Computed values

Hf$_2$BN (Cmcm, #63) was studied in r²SCAN, where its theoretical density equals 12.91 g cm⁻³, its energy relative to the most stable decomposition products equals 63 meV/atom, its cohesive energy equals 7.27 eV per atom and its total DOS at the Fermi energy equals 0.24 per eV per atom. Within r²SCAN, Be$_2$Ga$_2$Al$_4$O$_{11}$ (C2/c, #15) is found to have a theoretical density of 4.35 g cm⁻³, an energy relative to the most stable decomposition products of 93 meV/atom and a cohesive energy of 5.94 eV per atom. Ni$_2$Tl$_3$ (P-3m1, #164) was studied in r²SCAN, where its theoretical density equals 12.43 g cm⁻³, its cohesive energy equals 2.89 eV per atom and its total DOS at the Fermi energy equals 0.343 per eV per atom. MgIn3As3Te (C2/m) was studied in r²SCAN+rVV10, where its theoretical density equals 5.11 g cm⁻³, its cohesive energy equals 3.13 eV per atom and its total DOS at the Fermi energy equals 0.156 per eV per atom. Within r²SCAN, LiLuO$_2$ (R-3m, #166) is found to have a theoretical density of 7.72 g cm⁻³, an energy relative to the most stable decomposition products of 76 meV/atom and a cohesive energy of 6.00 eV per atom. Within r²SCAN, α-PbO2-type germanium dioxide is found to have a theoretical density of 6.31 g cm⁻³, an energy relative to the most stable decomposition products of 36 meV/atom and a cohesive energy of 4.93 eV per atom. Measurements on GeO2 (amorphous) find a density of 3.62 g/cm³. Measurements on GeO2 (phase not stated) find a cohesive energy of 340.9 kcal/mol (atomization energy per formula unit). ScMoGe (P-62m, #189) was studied in r²SCAN, where its theoretical density equals 6.76 g cm⁻³, its energy relative to the most stable decomposition products equals 167 meV/atom, its cohesive energy equals 4.96 eV per atom and its total DOS at the Fermi energy equals 0.51 per eV per atom. KHf$_2$Zr$_2$N$_5$ (R-3m, #166) was studied in r²SCAN+rVV10, where its theoretical density equals 8.26 g cm⁻³, its energy relative to the most stable decomposition products equals 16 meV/atom, its cohesive energy equals 6.83 eV per atom and its total DOS at the Fermi energy equals 0.14 per eV per atom. Within r²SCAN, chalcopyrite CaGeN$_2$ is found to have a theoretical density of 4.45 g cm⁻³ and a cohesive energy of 4.68 eV per atom. Within r²SCAN, zinc-blende CuCl (F-43m) is found to have a theoretical density of 4.28 g cm⁻³ and a cohesive energy of 3.13 eV per atom. Experiment gives it a density of 4.136 g/cm³ (zincblende) and a cohesive energy of 144.4 kcal/mol, or 3.131 eV per atom (298 K). Within r²SCAN+U, PrBi$_8$Fe$_7$(BO$_3$)$_{16}$ (R-3, #148) is found to have a theoretical density of 5.86 g cm⁻³ and an energy relative to the most stable decomposition products of 26 meV/atom. Within r²SCAN, Be4Al2O7 (C2221) is found to have a theoretical density of 3.27 g cm⁻³ and a cohesive energy of 6.17 eV per atom.